EtSH adsorbed on aminated monoclinic HfO2(001), with 3.8 bridging NH2 and 3.8 bridging OH per nm², non-dissociative adsorption, θ = 0.95 nm⁻² by RPA@PBEsol//r²SCAN+rVV10 (remark: not checked against measurements; the surface is metastable, as it has a lower form) → adsorption energy, defined as E(adsorbate/surface) − E(surface) − E(free adsorbate) -0.52 eV
O2 surface species on NiSi(010) with Ni and Si in the outermost layer (axis lengths b < a < c) by r²SCAN+rVV10//rev-vdW-DF2 (remark: the same calculation in rev-vdW-DF2 missed its lab check; some starts fell apart, so it may be short-lived) → energy of adsorption (negative = exothermic) -3.41 eV, reaction energy of formation from gaseous H2O and gaseous H2 1.56 eV
SiHMe(OEt)2 adsorbed on bare Cu(111), non-dissociative adsorption, θ = 0.67 nm⁻² by r²SCAN+rVV10 (remark: this method missed its lab check) → adsorption energy, defined as E(adsorbate/surface) − E(surface) − E(free adsorbate) -1.18 eV
Me2S2 adsorbed on α-cristobalite SiO2(101) with 4.9 single silanols per nm², non-dissociative adsorption, θ = 0.61 nm⁻² by r²SCAN+rVV10 (remark: this method missed its lab check) → adsorption energy, defined as E(adsorbate/surface) − E(surface) − E(free adsorbate) -0.60 eV
SiCl3CH2CHCH2 adsorbate on NiSi2(111), Si-terminated by optB88-vdW//rev-vdW-DF2 (remark: the same calculation in rev-vdW-DF2 missed its lab check) → energy of adsorption (negative = exothermic) -1.26 eV, formation energy ΔEf with respect to gaseous CH4, SiH4, HCl and H2 -0.95 eV
BH3 on clean Rh(111), non-dissociative adsorption, θ = 1.01 nm⁻² by rev-vdW-DF2 (remark: the same calculation in r2SCAN+rVV10 missed its lab check; counts from the monomer, though the vapour can be largely dimers) → adsorption energy, defined as E(adsorbate/surface) − E(surface) − E(free adsorbate) -2.68 eV
Ir(acac)(CO)2 adsorbed on Ir(111) precovered with 7.4 O per nm², 1.61 nm² cell, acac: acetylacetonate by optB88-vdW//rev-vdW-DF2 (remark: the same calculation in rev-vdW-DF2 missed its lab check on clean surfaces) → energy of adsorption (negative = exothermic) -1.46 eV, change in E_ads with respect to the pristine surface (positive = less strongly bound) 1.54 eV
pyridine adsorbed on bare β-Ga2O3(010), non-dissociative adsorption, θ = 0.73 nm⁻² by RPBE-D3//r²SCAN+rVV10 (remark: the surface is metastable, as it has a lower form) → adsorption energy, defined as E(adsorbate/surface) − E(surface) − E(free adsorbate) -1.72 eV
SiH3(NiPr2) on a free-standing MoS2 monolayer, non-dissociative adsorption, θ = 0.72 nm⁻² by r²SCAN+rVV10 (remark: not checked against measurements) → adsorption energy, defined as E(adsorbate/surface) − E(surface) − E(free adsorbate) -0.53 eV
CH2F2 adsorbed on Si(111)-(1×1)-H with monolayer H termination of the top Si atoms, non-dissociative adsorption, θ = 0.87 nm⁻² by r²SCAN+rVV10 (remark: not checked against measurements) → adsorption energy, defined as E(adsorbate/surface) − E(surface) − E(free adsorbate) -0.14 eV
atomic H adsorbed on bare rutile TiO2(110), coverage of 0.87 nm⁻² by rev-vdW-DF2//r²SCAN+rVV10 (remark: not checked against measurements; a self-trapped state could be lower; the gap nearly closes, so it's sensitive to the cell and method; depends on the slab's thickness) → adsorption energy, defined as E(adsorbate/surface) − E(surface) − E(free adsorbate) -2.71 eV, adsorption energy referenced to half a gas-phase H2 molecule -0.28 eV
Ta(CH3)3Cl2 adsorbed on N-terminated ε-TaN(10-11) by optB88-vdW//rev-vdW-DF2 (remark: the same calculation in rev-vdW-DF2 missed its lab check; some starts fell apart, so it may be short-lived) → energy of adsorption (negative = exothermic) -3.51 eV, E_f (vs. Ta(s), CH4(g), HCl(g), H2(g)) -2.91 eV
GaEt3 adsorbed on Ge(100)-(2×1), with one H on each dimer atom, coverage 0.78 per nm², intact by HSE06-D3//r²SCAN+rVV10 (remark: not checked against measurements) → adsorption energy, defined as E(adsorbate/surface) − E(surface) − E(free adsorbate) -0.83 eV
adsorption system of SiCl4 on hydroxylated Al2O3(0001) (α phase), 15.3 bridging OH nm^-2, non-dissociative adsorption, θ = 0.73 nm⁻² by rev-vdW-DF2//r²SCAN+rVV10 (remark: not checked against measurements) → adsorption energy, defined as E(adsorbate/surface) − E(surface) − E(free adsorbate) -0.40 eV
TaCl5/OH:4H-SiC(0001), with each top-layer Si bonded to a single OH, non-dissociative adsorption, θ = 1.02 nm⁻² by RPBE-D3//r²SCAN+rVV10 (remark: not checked against measurements; an idealized termination) → adsorption energy, defined as E(adsorbate/surface) − E(surface) − E(free adsorbate) -0.43 eV
SiH4 adsorbate on TaSi2(10-12), Si-terminated by rev-vdW-DF2 (remark: this method missed its lab check; some starts fell apart, so it may be short-lived) → energy of adsorption (negative = exothermic) -0.81 eV
HF adsorbate on hydroxylated hexagonal wurtzite ZnO(10-10) with surface densities of 3.0 nm⁻² terminal OH, 3.0 nm⁻² bridging OH and 3.0 nm⁻² H2O, non-dissociative adsorption, θ = 0.75 nm⁻² by RPBE-D3//r²SCAN+rVV10 (remark: not checked against measurements; at best metastable, as a reacted form is lower in r2SCAN+rVV10) → adsorption energy, defined as E(adsorbate/surface) − E(surface) − E(free adsorbate) -0.73 eV
SiCl4 on the Si-terminated (111) surface of C54-phase TiSi2 by RPBE//rev-vdW-DF2 (remark: the same calculation in rev-vdW-DF2 missed its lab check) → energy of adsorption (negative = exothermic) 0.21 eV, energy of formation from HCl(g), SiH4(g) and H2(g) -2.54 eV
C2H6* on Al/Rh-terminated RhAl(110) by r²SCAN+rVV10//rev-vdW-DF2 (remark: the same calculation in rev-vdW-DF2 missed its lab check) → energy of adsorption (negative = exothermic) -0.31 eV, reaction energy of formation from gaseous CH4 and gaseous H2 0.50 eV
SiH3(NiPr2) adsorbed on bare Ni(111), coverage 1.20 per nm², intact by vdW-DF2 (remark: the same calculation in r2SCAN+rVV10 missed its lab check; at best metastable, as a reacted form is lower in r2SCAN+rVV10) → adsorption energy, defined as E(adsorbate/surface) − E(surface) − E(free adsorbate) -0.58 eV
DMAC (AlMe2Cl) on bare InP(110), non-dissociative adsorption, θ = 0.68 nm⁻² by r²SCAN+rVV10 (remark: this method missed its lab check; counts from the monomer, though the vapour can be largely dimers) → adsorption energy, defined as E(adsorbate/surface) − E(surface) − E(free adsorbate) -1.87 eV
HBr on an initially clean (100) surface of TiN, non-dissociative adsorption, θ = 0.86 nm⁻² by RPA@PBEsol//r²SCAN+rVV10 (remark: not checked against measurements; at best metastable, as a reacted form is lower in r2SCAN+rVV10) → adsorption energy, defined as E(adsorbate/surface) − E(surface) − E(free adsorbate) -0.18 eV
pyridine adsorbed on a free monolayer of WSe2, non-dissociative adsorption, θ = 0.66 nm⁻² by HSE06-D3//r²SCAN+rVV10 (remark: not checked against measurements) → adsorption energy, defined as E(adsorbate/surface) − E(surface) − E(free adsorbate) -0.69 eV
SiH2(NMe2)2 adsorbed on bare CoSi2(111), ending in a Si-Co-Si trilayer, coverage 0.91 per nm², intact by vdW-DF2 (remark: not checked against measurements; partly dissociated, with a bond stretched by over 18%) → adsorption energy, defined as E(adsorbate/surface) − E(surface) − E(free adsorbate) -0.79 eV
TaCl5 adsorbed on a bare amorphous InGaZnO4 slab, non-dissociative adsorption, θ = 0.86 nm⁻² by RPBE-D3//r²SCAN+rVV10 (remark: not checked against measurements; partly dissociated, with a bond stretched by over 18%; one small patch, and a learned potential made the glass; a bond of the surface opens) → adsorption energy, defined as E(adsorbate/surface) − E(surface) − E(free adsorbate) -3.06 eV
TiF4 on clean Ru(0001), non-dissociative adsorption, θ = 0.99 nm⁻² by rev-vdW-DF2 (remark: the same calculation in r2SCAN+rVV10 missed its lab check) → adsorption energy, defined as E(adsorbate/surface) − E(surface) − E(free adsorbate) -0.83 eV
EtOH adsorbed on β-Si3N4(0001) with 6.0 OH and 6.0 NH per nm², non-dissociative adsorption, θ = 0.67 nm⁻² by r²SCAN+rVV10 (remark: not checked against measurements; the surface is metastable, as it has a lower form) → adsorption energy, defined as E(adsorbate/surface) − E(surface) − E(free adsorbate) -0.79 eV
adsorbed H2 on Mo(110) with preadsorbed C6H6 at 2.3 per nm², lateral cell area: 1.75 nm² by r²SCAN+rVV10//rev-vdW-DF2 (remark: the same calculation in rev-vdW-DF2 missed its lab check on clean surfaces) → energy of adsorption (negative = exothermic) -0.53 eV
acetylacetone (enol) adsorbed on hydroxylated rutile SnO2(110), with 4.7 terminal OH and 4.7 bridging OH per nm², coverage 0.78 per nm², intact by r²SCAN+rVV10 (remark: not checked against measurements; depends on the slab's thickness) → adsorption energy, defined as E(adsorbate/surface) − E(surface) − E(free adsorbate) -0.79 eV
WF3 on Si-terminated tetragonal WSi2(112) by r²SCAN+rVV10//rev-vdW-DF2 (remark: the same calculation in rev-vdW-DF2 missed its lab check; some starts fell apart, so it may be short-lived) → energy of adsorption (negative = exothermic) -4.08 eV, reaction energy of formation from solid tungsten, gaseous HF and gaseous H2 -1.97 eV
InMe3 adsorbed on hydroxylated monoclinic ZrO2(-111), with 4.5 bridging OH per nm², non-dissociative adsorption, θ = 0.75 nm⁻² by RPBE-D3//r²SCAN+rVV10 (remark: not checked against measurements; a bond of the surface opens) → adsorption energy, defined as E(adsorbate/surface) − E(surface) − E(free adsorbate) -1.00 eV
Al(CH3)2Br adsorbate on Al3Ta(110), Al-terminated by optB88-vdW//rev-vdW-DF2 (remark: the same calculation in rev-vdW-DF2 missed its lab check) → energy of adsorption (negative = exothermic) -1.52 eV, E_f (vs. Al(s), HBr(g), CH4(g), H2(g)) -1.58 eV